Simulation summary

At the DFT-PBEsol level, Cu2Ni2PtCo (space group #156) (superlattice with a 2 + 2 repeat) shows a D_calc of 11.75 g/cm³, an average nearest-neighbor distance of 2.473 Å, a lattice parameter along the a axis of 2.574 Å, a c-axis length of 24.56 Å, an average distance from Co to its 12 nearest neighbors of 2.517 Å and an average distance from Pt to its 12 nearest neighbors of 2.610 Å.